Within HSE06 hybrid DFT, tetragonal TaZr in P4/nmm is found to have a mean atomic volume of 21 A^3/atom.